Computed values

- CrRuAl<sub>3</sub> (I4mm, tetragonal): DFT-r2SCAN net magnetic moment μ 0.00 μB per atom
- Cs<sub>3</sub>BI<sub>6</sub> (P3, trigonal), (10-10) face: DFT-r2SCAN (remark: perhaps lowered by a distortion) surface energy per unit area 0.05 J/m2
- AuSbO (P2<sub>1</sub>/m, monoclinic), NM calculation: r²SCAN+rVV10 formation energy from the elements -0.76 eV atom⁻¹
- HfCuAg<sub>2</sub> (P2<sub>1</sub>/m, monoclinic): DFT-r2SCAN (remark: the magnetic order is undecided) net magnetic moment μ 0.02 μB per atom
- Pd6B (P-3m1), no spin: DFT-r2SCAN D<sub>calc</sub> 10.87 g cm⁻³, cohesive energy per atom 4.52 eV atom⁻¹, density of states at the Fermi energy 0.601 per eV per atom
- Zr<sub>5</sub>O<sub>3</sub> (Cmc2<sub>1</sub>, orthorhombic): DFT-r2SCAN D<sub>calc</sub> 6.91 g cm⁻³, E<sub>hull</sub> (compound itself excluded from the hull) 18 meV/atom, cohesive energy per atom 6.82 eV atom⁻¹, density of states at the Fermi energy 0.30 per eV per atom
- Au<sub>2</sub>MoS<sub>4</sub> (P2<sub>1</sub>/m, monoclinic): r²SCAN+rVV10 computed energy band gap 0.00 eV
- LaMnGe (P4/nmm, tetragonal), (001) face: DFT-r2SCAN surface energy per unit area 0.69 J/m2